Al (Fm-3m), Ag migration by the vacancy mechanism, path: the lowest for long-range travel, on Al's site, paired with a vacancy of Al by DFT (PBEsol) (remark: this method missed its lab check) → volume of migration, defined as +∂E$_{m}$/∂p 3.4 Å^3, lowest slope of migration energy vs. tensile biaxial strain in the (111) plane among hop orientations -26 meV/%, highest slope of migration energy vs. tensile biaxial strain in the (111) plane among hop orientations -8 meV/%, (∂E$_{m}$/∂ε)_min over orientations, uniaxial stress along [100], tension positive -44 meV/%, maximum strain derivative of the migration barrier over orientations, uniaxial stress along [100] (tensile strain positive) 14 meV/%
polar orthorhombic (Pca21) HfO$_{2}$, (111)-oriented film under -3% epitaxial (biaxial) strain, coherent switching by the shift-across (SA) path through Pbcm by r²SCAN+rVV10 → average anion displacement relative to the cations 0.639 angstrom, path-averaged dynamical charge of the anion -2.04 e
aqueous conversion of [Ga(C2H7NO)(H2O)4]³⁺ (octahedral, singlet, ligand bound by 1 alcohol OH and 1 amine N, protonated at coordinated alcohol O) to [Ga(C2H7NO)(H2O)5]³⁺ (octahedral, singlet, ligand bound by 1 amine N, protonated at alcohol O), balanced by liquid water; ligand, in any protonation state: ethanolamine by PBE0-D3(BJ)/SMD//B3LYP-D4 with no outer waters (remark: not checked against measurements) → ΔG° at 25 °C 12.3 kJ/mol
trisilylamine adsorbed on dried amorphous SiO2, with strained, exposed Si and 1.4 free OH per nm², non-dissociative adsorption, θ = 0.69 nm⁻² by r²SCAN+rVV10 (remark: this method missed its lab check; one small patch, and a learned potential made the glass; the surface is metastable, as it has a lower form; at best metastable, as a reacted form is lower in r2SCAN+rVV10) → adsorbate binding energy E$_{b}$ (more negative = stronger binding) -1.23 eV
amorphous 4:2:3 indium-gallium-zinc oxide, O atom (bonded to 3 In at 1.97 to 2.16 Å), melt-quench model no. 5, without defects by HSE06 on r²SCAN geometries (remark: such values missed their lab check; a learned potential made the glass) → ¹⁷O quadrupolar coupling constant C_Q -4.32 MHz
the reaction Ta(NH2)F5* → Ta(NH)F5* + H* on N-terminated ε-TaN(10-11) by harmonic transition-state theory on optB88-vdW//rev-vdW-DF2 (remark: the same calculation in rev-vdW-DF2 missed its lab check on barriers; a bond is so stretched that an adsorbate may be little more than its pieces; the barrier may be far too high, as the path may not begin at the reactant's lowest pose; further bonds break past the saddle) → decadic logarithm of the forward rate coefficient in s⁻¹ at 200 °C -2.9, decadic logarithm of the forward rate coefficient in s⁻¹ at 300 °C 0.1, decadic logarithm of the forward rate coefficient in s⁻¹ at 400 °C 2.2
substitutional defect C_Se in an unsupported 2H-WSe$_{2}$ sheet one monolayer thick by hybrid DFT (HSE06) (remark: such sites, shapes and spins missed their lab check) → total spin magnetization for charge state -2 0.0 μB, C–W bond length to the nearest neighbor (q = -2) 2.01 angstrom, Bader charge of C for the defect in charge state -2 -1.22 e
molybdenum phosphide (MoP) (P$\bar{6}$m2, hexagonal), free-standing [0001] NW (diameter 0.76 nm), periodic Mo$_{5}$P$_{5}$ cell of 10 atoms, current parallel to the wire, at 300 K by PBEsol on rescaled r²SCAN geometries (remark: not checked against measurements; functionals differ widely on its moments) → ballistic Landauer conductance 3.61 G₀, ballistic Landauer conductance per cross-sectional area G/A 0.626 ×10¹⁵ S/m², ballistic G/A as a fraction of the bulk value 0.826, bulk-normalized conductivity (CRTA, same τ as bulk) 0.538, percentage of ballistic conductance carried by majority-spin electrons 53 %
c-boron nitride, Cl$_\text{i}$ center by hybrid DFT (HSE06) (remark: this charge state isn't settled) → nearest-neighbor Cl-B distance (charge state +2) 1.62 angstrom
Li–Sc pair (neutral atoms, isolated), lowest electronic state identified by scalar-relativistic r²SCAN → energy of the next electron configuration found above the lowest at 0.6 Å separation 0.72 eV, energy of the next electron configuration found above the lowest at 1.2 Å separation 0.93 eV, energy of the next electron configuration found above the lowest at 1.3 Å separation 0.80 eV, energy of the next electron configuration found above the lowest at 1.4 Å separation 0.71 eV, energy of the next electron configuration found above the lowest at 1.5 Å separation 0.65 eV, energy of the next electron configuration found above the lowest at 1.6 Å separation 0.63 eV
clean ruthenium (0001) surface, reaction [C6H15O3Si]* + Hf(NMe2)4 → NMe2* + [C6H15O3Si]Hf(NMe2)3* (Hf(NMe2)4 = tetrakis(dimethylamido)hafnium) at a full inhibitor layer of trimethoxy(propyl)silane (bound by Si(nPr)(OMe)3 → SiC6H15O3* + ½ H2; 1.9 per nm²), in-plane cell area 1.57 nm² by r²SCAN+rVV10 (remark: an unconfirmed saddle) → reacting Hf-O distance at the transition state 2.25 angstrom, reacting Hf-N distance at the transition state 3.13 angstrom, reacting N-Ru distance at the transition state 2.26 angstrom
diamond cubic silicon, Zr$_\text{Si}$ center, neutral charge state, relaxed off-site Zr configuration by HSE06 (partly with r²SCAN force constants) + T-matrix (remark: not checked against measurements; from a small supercell, whose images affect the defect strongly) → frequency of resonant phonon scattering 2.4 THz
the gas-phase reaction [W(NH2)5]2 → 2 W(NH2)5 by a collision-limit estimate on r²SCAN-D4//PBE0-D3(BJ) (remark: not checked against measurements; a ground state's spin is unsure; at the collision or kT/h limit) → log10(k∞,max/s⁻¹) at 200 °C 13.0
reaction Co(iPr-dad)2(g) + Al(CH3CH(CH2)CH3)3(g) → CoAl(s) + 8 CH3CCH(g) + 4 HCN(g) + 23/2 H2(g), iPr-dad: 1,4-diisopropyl-1,4-diazabutadiene by ωB97M-V with measured sublimation enthalpies and rev-vdW-DF2's formation energy of the solid (remark: this method missed its lab check) → ΔH_298K for the reaction 23.21 eV
tetragonal (P42/nmc) Hf0.5Zr0.5O2 with Lu on 6.25% of the cation sites and Ta on 6.25% of the cation sites, stress-free, one quasi-random Hf14Zr14Lu2Ta2O64 cell by DFT (PBEsol) (remark: the same calculation in r2SCAN+rVV10 missed its lab check; linear only in small fields) → mean strain-clamped static permittivity, electronic plus ionic 68.9, minimum principal static dielectric constant (clamped, constant strain) 21.1, intermediate principal static dielectric constant (strain-clamped) 77.2, largest principal static relative permittivity ε^S 108.3
Σ89 (850)[001] symmetric tilt grain boundary in fcc Cu by r²SCAN + Landauer transport (remark: this method missed its lab check) → area-normalized resistance 0.128 fΩ m², ⟨R⟩, average electron reflection probability 13.0 %, G/A (Landauer) 1.014 ×10¹⁵ S/m²